CeHf3O8 (space group P-1), electrons / HSE06 with spin–orbit coupling (remark: The electrons are so heavy that they may hop rather than move in bands, which the calculation assumes) / Seebeck coefficient at 300 K (doping 1e+18 per cm³): -850 μV/K / Seebeck coefficient at 300 K (doping 1e+19 per cm³): -652 μV/K / Seebeck coefficient at 300 K (doping 1e+20 per cm³): -453 μV/K / Seebeck coefficient at 300 K (doping 1e+21 per cm³): -254 μV/K
barylite-1O (BaBe2O7Si2) / r²SCAN / static dielectric constant: 9
GaS (space group R3m, no. 160) / r²SCAN+rVV10 / nearest neighbours (Ga–S): 2.33 Å
Ca4H14Mg3 (space group P-62m, no. 189) / r²SCAN / strongest Raman line: 1269 cm-1 / strongest Raman line percent of area: 53 / strongest Raman line efficiency: 150 ×10⁻⁹ per cm per sr / total Raman efficiency: 280 ×10⁻⁹ per cm per sr / mean electronic permittivity: 4.02
AgAsIn2S2 (space group I-4m2, no. 119), at 300 K / r²SCAN+rVV10 / median free path (heat carriers): 8.8 nm / median speed (heat carriers): 1.5 km/s / median lifetime (heat carriers): 6.6 ps
AlCa2CrO5 (space group Ima2, no. 46), at 300 K / r²SCAN+U / lattice thermal conductivity within one 100 nm grain (a): 3.5 W/(m K) / lattice thermal conductivity within one 100 nm grain (b): 4.0 W/(m K) / lattice thermal conductivity within one 100 nm grain (c): 4.3 W/(m K)
AgCaO9P3 (space group P-1, no. 2), valence-band holes / r²SCAN with spin–orbit coupling (remark: The holes are so heavy that they may hop rather than move in bands, which the calculation assumes) / Seebeck coefficient at 600 K (doping 1e+18 per cm³): 758 μV/K / Seebeck coefficient at 600 K (doping 1e+19 per cm³): 559 μV/K / Seebeck coefficient at 600 K (doping 1e+20 per cm³): 360 μV/K / Seebeck coefficient at 600 K (doping 1e+21 per cm³): 158 μV/K
cubic O2Zr (space group Fm-3m, no. 225) / r²SCAN (remark: without LO-TO splitting) / highest zone-center phonon: 574 cm⁻¹; vs experiment: O2Zr (monoclinic, P21/c): highest zone-centre phonon = 757 cm⁻¹ (highest Raman-active mode, Raman spectroscopy)
F6LiMnV (space group P4_2nm, no. 102) / r²SCAN+U (remark: without LO-TO splitting) / highest zone-center phonon: 604 cm⁻¹
FrNiAlF6 (space group Imma), at 300 K / r²SCAN+U / frequency below which heat is carried (50%): 97 cm-1 / frequency below which heat is carried (90%): 423 cm-1
Ge4Se3S (space group Pmn21) / r²SCAN / refractive indices for light polarised (along a): 5.212 / refractive indices for light polarised (along b): 4.181 / refractive indices for light polarised (along c): 4.274
CaIn2 (space group P6_3/mmc, no. 194) / r²SCAN with spin–orbit coupling (remark: The undoped crystal's own electrons and holes change the coefficient by 10 μV/K or more up to 10²⁰ per cm³ at 300 K, up to 10²¹ at 600 K and up to 10²¹ at 900 K, and the second set's often at heavier doping and lower temperature too. Those values, of which some even have their sign reversed, hang on the overlap, and on giving electrons and holes the same relaxation time. r2SCAN can close a real gap. HSE06 gives these bands no gap) / undoped Seebeck coefficient with scattering by density of states (300 K): 4 μV/K / undoped Seebeck coefficient with scattering by density of states (600 K): 3 μV/K / undoped Seebeck coefficient with scattering by density of states (900 K): 2 μV/K
Ba4OP2 (space group Cmce, no. 64), n-type conduction / r²SCAN with spin–orbit coupling / Seebeck coefficient at 300 K (doping 1e+18 per cm³): -419 μV/K / Seebeck coefficient at 300 K (doping 1e+19 per cm³): -227 μV/K / Seebeck coefficient at 300 K (doping 1e+20 per cm³): -75 μV/K / Seebeck coefficient at 300 K (doping 1e+21 per cm³): -30 μV/K
alpha-Ga4GeO8, Ge(3d) photoemission peak, reference: germanium, in space group 227 / r²SCAN / binding energy from the valence band top: 29.03 eV / binding energy shift: -0.33 eV / initial state part of the shift: -1.36 eV / screening part of the shift: 1.03 eV
SrZrSiO5 (space group C2/c), electrons / HSE06 with spin–orbit coupling / highest power factor over relaxation time (300 K): 5.4 ×10¹⁰ W/(m K² s) / highest power factor over relaxation time (600 K): 15 ×10¹⁰ W/(m K² s) / highest power factor over relaxation time (900 K): 24 ×10¹⁰ W/(m K² s)
PbAs2O4 (space group P21/c) / r²SCAN (remark: without LO-TO splitting) / highest zone-center phonon: 787 cm⁻¹
Al6B3H4Mg3NaO31Si6 (space group R3m, no. 160) / r²SCAN (remark: signs depend on the cell's orientation) / electrons' part of the Pockels coefficient (r33): -0.32 pm/V / electrons' part of the Pockels coefficient (r22): -0.18 pm/V / electrons' part of the Pockels coefficient (r13): 0.03 pm/V / electrons' part of the Pockels coefficient (r51): 0.03 pm/V
shortite C3Ca2Na2O9 / r²SCAN (remark: signs depend on the cell's orientation) / piezoelectric strain coefficient (d15): 3.1 pC/N / piezoelectric strain coefficient (d24): 2.9 pC/N / piezoelectric strain coefficient (d31): 0.9 pC/N / piezoelectric strain coefficient (d32): 1.4 pC/N / piezoelectric strain coefficient (d33): -2.1 pC/N
Ge3LiSr2 (space group Fmmm, no. 69), n-type conduction / HSE06 with spin–orbit coupling / Seebeck coefficient at 600 K (doping 1e+18 per cm³): -13 μV/K / Seebeck coefficient at 600 K (doping 1e+19 per cm³): -13 μV/K / Seebeck coefficient at 600 K (doping 1e+20 per cm³): -15 μV/K / Seebeck coefficient at 600 K (doping 1e+21 per cm³): -34 μV/K
Ge2MgMnO6 (space group C2/c, no. 15) / r²SCAN+U / mean on site force constant (Mg): 165 N/m / mean on site force constant (Mn): 139 N/m / mean on site force constant (Ge): 575 N/m / mean on site force constant (O): 261 N/m
MgCdGe2As4 (space group I-4) / r²SCAN+rVV10 and r²SCAN / electron Frohlich coupling: 0.073 / electron polaron binding: 2.2 meV / electron polaron mass: 0.069 m_e / hole Frohlich coupling: 0.140 / hole polaron binding: 4.3 meV / mean longitudinal polar phonon: 31 meV
As3Ge2Mg2P (space group C2, no. 5) / r²SCAN (remark: signs depend on the cell's orientation) / piezoelectric strain coefficient (d34): 1.3 pC/N / piezoelectric strain coefficient (d36): 0.7 pC/N
BiLa2N (space group P4/nmm, no. 129), valence-band holes / r²SCAN with spin–orbit coupling (remark: The undoped crystal's own electrons and holes change the coefficient by 10 μV/K or more up to 10²⁰ per cm³ at 300 K, up to 10²⁰ at 600 K and up to 10²¹ at 900 K, and the second set's often at heavier doping and lower temperature too. Those values, of which some even have their sign reversed, hang on the overlap, and on giving electrons and holes the same relaxation time. r2SCAN can close a real gap. HSE06 gives these bands no gap) / highest power factor over relaxation time (300 K): 7.7 ×10¹⁰ W/(m K² s) / highest power factor over relaxation time (600 K): 22 ×10¹⁰ W/(m K² s) / highest power factor over relaxation time (900 K): 34 ×10¹⁰ W/(m K² s)
Cu2Nd2O5 (space group Pbam, no. 55), at 300 K / r²SCAN / median free path (heat carriers): 7.0 nm / median speed (heat carriers): 2.5 km/s / median lifetime (heat carriers): 2.8 ps
BN (space group P-6m2, no. 187), n-type conduction / r²SCAN with spin–orbit coupling / highest power factor over relaxation time (300 K): 38 ×10¹⁰ W/(m K² s) / highest power factor over relaxation time (600 K): 110 ×10¹⁰ W/(m K² s) / highest power factor over relaxation time (900 K): 160 ×10¹⁰ W/(m K² s)
Fe4NiO8Zn (space group R3m, no. 160) / r²SCAN+U / rms displacement along one axis at 298 K (Zn): 0.072 Å / rms displacement along one axis at 298 K (Ni): 0.065 Å / rms displacement along one axis at 298 K (Fe): 0.066 Å / rms displacement along one axis at 298 K (O): 0.071 Å
AuCoS2 (space group R-3m, no. 166) / r²SCAN with spin–orbit coupling (remark: The undoped crystal's own electrons and holes change the coefficient by 10 μV/K or more up to 10¹⁹ per cm³ at 600 K and up to 10²⁰ at 900 K, and the second set's often at heavier doping and lower temperature too. Those values, of which some even have their sign reversed, hang on the gap, and on giving electrons and holes the same relaxation time. r2SCAN usually makes a gap too narrow. HSE06 gives these bands a gap of 1.19 eV) / undoped conductivity over relaxation time (a, 300 K): 0.00029 ×10¹⁸ per Ω m s / undoped conductivity over relaxation time (a, 600 K): 0.082 ×10¹⁸ per Ω m s / undoped conductivity over relaxation time (a, 900 K): 0.75 ×10¹⁸ per Ω m s / undoped conductivity over relaxation time (c, 300 K): 0.00060 ×10¹⁸ per Ω m s / undoped conductivity over relaxation time (c, 600 K): 0.16 ×10¹⁸ per Ω m s / undoped conductivity over relaxation time (c, 900 K): 1.4 ×10¹⁸ per Ω m s
O6SbTiY (space group P-31c, no. 163), at 300 K / r²SCAN / lattice thermal conductivity (a): 8.6 W/(m K) / lattice thermal conductivity (b): 8.6 W/(m K) / lattice thermal conductivity (c): 7.0 W/(m K)
Ca3S4Sr (space group Cmmm, no. 65), n-type conduction / HSE06 with spin–orbit coupling / Seebeck coefficient at 900 K (doping 1e+18 per cm³): -640 μV/K / Seebeck coefficient at 900 K (doping 1e+19 per cm³): -442 μV/K / Seebeck coefficient at 900 K (doping 1e+20 per cm³): -249 μV/K / Seebeck coefficient at 900 K (doping 1e+21 per cm³): -91 μV/K
S3SnSr (space group Cmcm, no. 63) / r²SCAN / isochoric specific heat at 298 K: 0.383 J/(g K)
Mg2O7PV (space group Cm, no. 8) / r²SCAN / electronic permittivity: 3.29 / ionic permittivity: 6.60 / refractive index: 1.81 / birefringence: 0.105 / reflectance below the gap: 0.083 / electronic polarisability: 12.9 Å³ per formula unit
CHKN4O (space group P2_1/c, no. 14) / r²SCAN+rVV10 (remark: without LO-TO splitting) / highest zone-center phonon: 2901 cm⁻¹